Computed values

β-TeO3 was studied in HSE, where its HSE06 conduction-band complexity factor equals 1, its HSE06 conduction-band effective mass in the light-mass direction equals 0.43 mₑ, its me* (HSE06, heaviest direction) equals 0.57 mₑ, its assured electron complexity factor (HSE06) equals 1, its assured m*_DOS,e (HSE06) equals 0.50 mₑ and its HSE06 minimum same-k energy spacing from the lowest conduction band to the next near the conduction band minimum (up to 5 eV) equals 4.76 eV. ilmenite-type ZnGeO3 (space group R-3) was studied in HSE, where its HSE06 conduction-band complexity factor equals 1, its HSE06 conduction-band effective mass in the light-mass direction equals 0.27 mₑ, its me* (HSE06, heaviest direction) equals 0.28 mₑ, its assured electron complexity factor (HSE06) equals 1, its assured m*_DOS,e (HSE06) equals 0.27 mₑ and its HSE06 minimum same-k energy spacing from the lowest conduction band to the next near the conduction band minimum (up to 5 eV) equals 3.80 eV. Within HSE, Si2O3Cl2 (space group I-42d, #122) is found to have a HSE06 conduction-band complexity factor of 1, a HSE06 conduction-band effective mass in the light-mass direction of 0.51 mₑ, a me* (HSE06, heaviest direction) of 0.54 mₑ, a minimum vertical separation between the two lowest conduction bands near the CBM (HSE06) of 1.52 eV, an assured electron complexity factor (HSE06) of 1 and an assured m*_DOS,e (HSE06) of 0.51 mₑ. Within HSE, Al2Be2MgN4 (space group P-3m1, #164) is found to have a HSE06 conduction-band complexity factor of 6.1, a HSE06 conduction-band effective mass in the light-mass direction of 0.51 mₑ, a me* (HSE06, heaviest direction) of 0.66 mₑ, a minimum vertical separation between the two lowest conduction bands near the CBM (HSE06) of 0.21 eV, an assured electron complexity factor (HSE06) of 1.5 and an assured m*_DOS,e (HSE06) of 0.59 mₑ. Within HSE, smithsonite (ZnCO3) (space group R-3c, #167) is found to have a HSE06 conduction-band complexity factor of 2.1, a HSE06 conduction-band effective mass in the light-mass direction of 0.57 mₑ, a me* (HSE06, heaviest direction) of 1.21 mₑ, a minimum vertical separation between the two lowest conduction bands near the CBM (HSE06) of 0.13 eV, an assured electron complexity factor (HSE06) of 2.1 and an assured m*_DOS,e (HSE06) of 1.15 mₑ. Within HSE, GeO5Se (space group C2/c, #15) is found to have a HSE06 conduction-band complexity factor of 1, a HSE06 conduction-band effective mass in the light-mass direction of 0.38 mₑ, a me* (HSE06, heaviest direction) of 0.49 mₑ, a minimum vertical separation between the two lowest conduction bands near the CBM (HSE06) of 1.45 eV, an assured electron complexity factor (HSE06) of 1 and an assured m*_DOS,e (HSE06) of 0.42 mₑ. BaSi4O9 (space group P-6c2) was studied in HSE, where its HSE06 conduction-band complexity factor equals 1, its HSE06 conduction-band effective mass in the light-mass direction equals 0.44 mₑ, its me* (HSE06, heaviest direction) equals 0.76 mₑ, its minimum vertical separation between the two lowest conduction bands near the CBM (HSE06) equals 1.04 eV, its assured electron complexity factor (HSE06) equals 1 and its assured m*_DOS,e (HSE06) equals 0.61 mₑ. Within HSE, Ga2Mg3BaGe2O10Cl2 (space group P2_1/m, #11) is found to have a HSE06 conduction-band complexity factor of 1, a HSE06 conduction-band effective mass in the light-mass direction of 0.37 mₑ, a me* (HSE06, heaviest direction) of 0.41 mₑ, a minimum vertical separation between the two lowest conduction bands near the CBM (HSE06) of 0.29 eV, an assured electron complexity factor (HSE06) of 1 and an assured m*_DOS,e (HSE06) of 0.38 mₑ. SrB4O7 (space group Pmn2_1, #31) was studied in HSE, where its HSE06 conduction-band complexity factor equals 0.9, its HSE06 conduction-band effective mass in the light-mass direction equals 1.08 mₑ, its me* (HSE06, heaviest direction) equals 1.68 mₑ, its minimum vertical separation between the two lowest conduction bands near the CBM (HSE06) equals 0.25 eV, its assured electron complexity factor (HSE06) equals 0.9 and its assured m*_DOS,e (HSE06) equals 1.19 mₑ. Within HSE, TiZr3Ba4O12 (space group P4/mmm, #123) is found to have a HSE06 conduction-band complexity factor of 2, a HSE06 conduction-band effective mass in the light-mass direction of 0.50 mₑ, a minimum vertical separation between the two lowest conduction bands near the CBM (HSE06) of 0.69 eV, an assured electron complexity factor (HSE06) of 2, an assured m*_DOS,e (HSE06) of 1.18 mₑ and a HSE06 minimum same-k energy spacing from the lowest conduction band to the next near the conduction band minimum (up to 5 eV) of 0.69 eV. Within HSE, SrSi4O9 (space group P321, #150) is found to have a HSE06 conduction-band complexity factor of 1, a HSE06 conduction-band effective mass in the light-mass direction of 0.48 mₑ, a me* (HSE06, heaviest direction) of 0.56 mₑ, a minimum vertical separation between the two lowest conduction bands near the CBM (HSE06) of 0.76 eV, an assured electron complexity factor (HSE06) of 1 and an assured m*_DOS,e (HSE06) of 0.52 mₑ. BaSnB2O6 (space group R-3, #148) was studied in HSE, where its HSE06 conduction-band complexity factor equals 1.1, its HSE06 conduction-band effective mass in the light-mass direction equals 0.54 mₑ, its me* (HSE06, heaviest direction) equals 1.36 mₑ, its minimum vertical separation between the two lowest conduction bands near the CBM (HSE06) equals 2.14 eV, its assured electron complexity factor (HSE06) equals 1.1 and its assured m*_DOS,e (HSE06) equals 0.70 mₑ.